Computed values

corundum-type gallium sesquioxide, substitutional La impurity at the Ga site, neutral, La relaxed off the site, 1e20 defects/cm³, 300 K, relaxation-time approximation / HSE06 (partly with r2SCAN force constants) + T-matrix and Boltzmann transport (remark: the same calculation in r2SCAN missed its lab check; the change in the bonds probably reaches beyond the atoms calculated) / phonon frequency (below which 50% of the heat is carried): 2.4 THz / phonon mean free path (below which 50% of the heat is carried): 50 nm
InAlP2 (P-4m2) with Se on 6.25% of the P sites (1.4×10²¹ cm⁻³), ordered alloy, periodic array of neutral dopants, at the undoped r2SCAN lattice, no spin-orbit coupling / LAK on r2SCAN geometries (remark: not checked against measurements) / Fermi level above the conduction band edge (undoped host with as many electrons in rigid bands): 0.358 eV / density of states at the Fermi level (undoped host with as many electrons in rigid bands): 7.4e+21 per eV per cm³
luzonite-type Ga₀.₇₅Al₀.₂₅As, substitutional Re impurity at the Al site, an ordered alloy, with the pure elements as reservoirs / r2SCAN with HSE06 band edges (remark: not checked against measurements) / formation energy with Fermi level in mid gap: 3.44 eV / most stable charge with Fermi level in mid gap: 0.00 e
zinc-blende gallium monoarsenide (F-43m), pair made of a substitutional N impurity at the As site and a vacancy on the As sublattice, charge +3, Cs symmetry, local vibrational mode: the 3rd highest of 3 / r2SCAN / isotope shift of the harmonic wavenumber (¹⁵N in place of ¹⁴N at the defect's N): -12.8 cm-1
gas-phase protolysis Ta(N(CH3)2)5 + CH3CH(CH3)OH → Ta(CH3CH(CH3)O)(N(CH3)2)4 + HN(CH3)2 / ωB97M-V//ωB97X-D3(BJ) (remark: this method missed its lab check on transition metals' reaction enthalpies) / reaction enthalpy at 298 K: -68.0 kJ/mol / Gibbs energy of reaction at 100 °C and 1 bar: -67.7 kJ/mol / Gibbs energy of reaction at 200 °C and 1 bar: -66.6 kJ/mol / Gibbs energy of reaction at 300 °C and 1 bar: -65.2 kJ/mol / Gibbs energy of reaction at 400 °C and 1 bar: -63.6 kJ/mol
alpha-Al2O3 (R-3c), C on Al's site next to Mg on Al's site, charge +1, spin 1/2, about C1 symmetry, nucleus: C with 3 O at 1.29 to 1.30 Å, part of the defect, 2.85 Å from the atom with the most spin / HSE06 / isotropic ¹³C hyperfine coupling a: -0.06 MHz / axial ¹³C hyperfine coupling b (A∥ = a + 2b): 0.83 MHz / net spin on the atom (in its Voronoi cell): 0.000 electrons
bixbyite diindium trioxide (Ia-3), substitutional B impurity at the In site, C2-symmetric In site, charge +2, B relaxed off the site, no free-carrier scattering, 1e20 defects/cm³ / PBEsol (partly with r2SCAN force constants) + T-matrix and Boltzmann transport (remark: the same calculation in r2SCAN missed its lab check on dopants that give free carriers; the defect's scattering is probably a little low) / mean phonon-defect scattering rate from the force-constant change alone (0.5 THz): 0.15 ns⁻¹ / mean phonon-defect scattering rate from the force-constant change alone (1 THz): 2.8 ns⁻¹ / mean phonon-defect scattering rate from the force-constant change alone (1.5 THz): 20 ns⁻¹ / mean phonon-defect scattering rate from the force-constant change alone (2 THz): 82 ns⁻¹ / mean phonon-defect scattering rate from the force-constant change alone (3 THz): 130 ns⁻¹ / mean phonon-defect scattering rate from the force-constant change alone (4 THz): 120 ns⁻¹
polar orthorhombic (Pca21) Hf₀.₅Zr₀.₅O₂ with Mg on 6.25% of the cation sites and compensating vacancies on 3.12% of the O sites, (111) film at +2% biaxial strain, one quasi-random Hf15Zr15Mg2O62 cell, uniform polarization reversal with oxygen crossing the cation planes, through Pbcm / PBEsol (remark: the same calculation in r2SCAN+rVV10 missed its lab check; real films switch at far lower fields) / intrinsic coercive field from the path's steepest slope (forward): 21.5 MV/cm / intrinsic coercive field from the path's steepest slope (backward): 15.8 MV/cm
α-cristobalite SiO₂(101) surface with 4.9 single silanol groups per nm², band of the bend of OH bonded to Si (mixed with the Si-O stretch of OH bonded to Si; motion of the slab's own bonds; one mode per cell) at the reacting site after the step O-HfBr3* + H → O-HfBr2* + HBr (earlier: HfBr4 binds at O-H and loses Br as HBr), 1.6 nm² cell / r2SCAN+rVV10 (remark: not checked against measurements; the product may have lower forms) / infrared intensity (per cell, field normal to the surface): 18 km/mol
reaction Rh(CH₂CHCH₂)(CO)₂* → Rh(CO)₂* + CH₂CHCH₂* on Si-terminated MnP-type RhSi(011) (b < a < c) with 12.6 Si per nm² preadsorbed, 1.58 nm² cell / RPBE//rev-vdW-DF2 (remark: the search may have missed a lower arrangement of the layer) / energy of the transition state relative to the gas-phase reactant: -0.58 eV / energy of the transition state less that on the clean surface, both relative to the gas: 0.60 eV
ZrSiO₄ (zirconium(IV) silicate) (I4₁/amd), oxygen divacancy, charge -3, spin 1/2, about C1 symmetry, nucleus: O with 1 Si at 1.62 Å and 2 Zr at 2.11 to 2.28 Å, 2.28 Å from the atom with the most spin / HSE06 / isotropic ¹⁷O hyperfine coupling a: -5.00 MHz / axial ¹⁷O hyperfine coupling b (A∥ = a + 2b): -3.81 MHz / quadrupole coupling eQVzz/h of ¹⁷O: -3.16 MHz / field-gradient asymmetry η: 0.73 / net spin on the atom (in its Voronoi cell): 0.040 electrons / net s spin on the atom (in its PAW sphere): 0.001 electrons
a parallel bilayer of GaSe-type AlS in AbbA BccB stacking, sites lettered from the bottom, anions in capitals / r2SCAN+rVV10 (remark: not checked against measurements) / valence band maximum relative to the vacuum above (at 0.27 of the way from Γ to K): -6.215 eV / share of the valence band maximum on layer 1 from the bottom: 51 % / share of the valence band maximum on layer 2 from the bottom: 49 % / conduction band minimum relative to the vacuum above (at M): -4.098 eV / share of the conduction band minimum on layer 1 from the bottom: 39 % / share of the conduction band minimum on layer 2 from the bottom: 61 %
non-crystalline In–Ga–Zn oxide with [In]:[Ga]:[Zn] = 1:2:1, O atom (bonded to 1 In and 2 Ga; 3.57 Å from the defect) at an O vacancy holding one H (charge -1; as H on metal; the missing O was bonded to 1 In, 1 Ga and 1 Zn; nearest metals In at 1.6 Å, Zn at 1.9 Å, Ga at 2.1 Å, Ga at 3.1 Å and Ga at 3.3 Å) / r2SCAN (remark: not checked against measurements; a learned potential made the glass; it may ionize in a larger cell; metals trap two of the electrons, and in HSE06 such forms are almost never as stable as charge +1; includes a lasting rearrangement of the glass; without the cell's charged background, about 0.2 eV higher per unit of positive charge; with the core hole its sign may differ) / initial-state O 1s binding-energy shift (relative to its element's mean in the defect-free film): 0.08 eV / initial-state O 1s binding-energy shift (relative to the same atom without the defect): 0.08 eV
(111) SrF₂, reaction Sr(NMe2)* + F* + HNMe2(g) → Sr(NMe2)2* + HF(g) at a top Sr atom (originally bonded to 7 F), 1.29 nm² cell / rev-vdW-DF2//r2SCAN+rVV10 (remark: not checked against measurements) / reaction energy of the ligand's uptake: 2.18 eV
vacant O site near the boundary between non-crystalline HfO₂ and non-crystalline SiO₂, 0.8 Å into the amorphous SiO2 from interface 1 / HSE06 (remark: one site in one model; a metastable level; a lower state of another sort isn't counted; this method missed its lab check) / transition level above valence band of amorphous HfO2 (-1/-2): 4.49 eV
non-crystalline In–Ga–Zn oxide with [In]:[Ga]:[Zn] = 2:3:1, O atom (bonded to 3 Ga at 1.88 to 1.96 Å), defect-free, quenched sample 6 / LAK on r2SCAN geometries (remark: such values missed their lab check; a learned potential made the glass) / quadrupole coupling C_Q of ¹⁷O: 5.65 MHz
first intermediate in the aqueous cleavage of the Ge-O bond of GeF3-OSi(OH)3 (a cluster model of a silicate of Ge) by HCl, 3 further explicit waters, etchant at 1 mol/L, its parts already together, associative path; at this point: adduct / ωB97M-V/SMD//B3LYP-D4 / Ge-O Wiberg bond order (bond to the leaving group): 0.70 / intrinsic atomic orbital charge on the central Ge: 1.71 e / intrinsic atomic orbital charge on the leaving O: -0.98 e / Ge-Cl Wiberg bond order (new bond): 0.85
gaseous trimethylsilane (SiHMe3), C atom (bonded to 3 H and Si; one of 3 alike), isolated molecule / CCSD(T) with a fixed core hole on r2SCAN+rVV10 geometries / core-level C 1s binding-energy shift (relative to C bonded to 4 H in gaseous CH4): -0.93 eV
reaction TiBr* → Ti* + Br* on Si/Ti-terminated C54-TiSi2(131) (axes a < b < c) / r2SCAN+rVV10//rev-vdW-DF2 (remark: the same calculation in rev-vdW-DF2 missed its lab check) / activation barrier from the adsorbed reactant: 0.79 eV
c-boron nitride, substitutional Cu impurity at the B site, charge 0, spin 1, about C2v symmetry, nucleus: N with 3 B at 1.53 to 1.54 Å and 1 Cu at 1.82 Å, 1.82 Å from the atom with the most spin, mean of 2 alike / PBEsol on HSE06 geometries / isotropic ¹⁴N hyperfine coupling a: 6.93 MHz / axial ¹⁴N hyperfine coupling b (A∥ = a + 2b): 7.90 MHz / quadrupole coupling eQVzz/h of ¹⁴N: 0.66 MHz / net spin on the atom (in its Voronoi cell): 0.286 electrons
N_O near the interface of the SiO₂-capped polar faces of GaN, 1.3 Å into the amorphous SiO2 from interface 1, the Ga face, (0001), of GaN against SiO2, at a site bonded to 1 Ga + 1 Si / HSE06 (remark: one site in one model; this method missed its lab check) / transition level above valence band of GaN (0/-1): 2.05 eV / transition level below conduction band of GaN (0/-1): 1.16 eV / transition level above valence band of amorphous SiO2 (0/-1): 3.09 eV / transition level below conduction band of amorphous SiO2 (0/-1): 4.38 eV
Zr-substituted cubic SrTiO₃ (Pm-3m) ([Zr] = 1.0×10²¹ cm⁻³, 6.25% of Ti sites), periodic array of neutral dopants, at the undoped r2SCAN lattice, no spin-orbit coupling / HSE06 on r2SCAN geometries (remark: not checked against measurements; forms that distort the whole host were lower) / shift of the valence band edge on doping (aligned at the host's cores): -0.027 eV / spectral weight kept by the valence band edge: 100 % / share of the valence band edge on Zr: 0.0 % / shift of the conduction band edge on doping (aligned at the host's cores): 0.045 eV / spectral weight kept by the conduction band edge: 90 % / share of the conduction band edge on Zr: 1.0 %
reaction TaH(NH3)Cp2* → TaH(NH2)Cp2* + H* on N-terminated ε-TaN(10-11) / harmonic transition-state theory on r2SCAN+rVV10//rev-vdW-DF2 (remark: the same calculation in rev-vdW-DF2 missed its lab check on barriers; an adsorbate's ring lies on the surface, and has nearly left its metal) / log10 of the forward rate constant in s⁻¹ (200 °C): 7.8 / log10 of the forward rate constant in s⁻¹ (300 °C): 8.6 / log10 of the forward rate constant in s⁻¹ (400 °C): 9.2 / log10 of the backward rate constant in s⁻¹ (300 °C, per site at unit coverages): -6.0
PtAl₂ (platinum dialuminide) (Fm-3m), free-standing wire, 0.58 nm across and running along [100],, 9 atoms per repeat, as Al6Pt3 / RPBE on rescaled r2SCAN geometries (remark: not checked against measurements) / excess energy over the bulk crystal (0 K): 1.021 eV/atom / excess energy per nominal surface area (0 K): 1.34 J/m²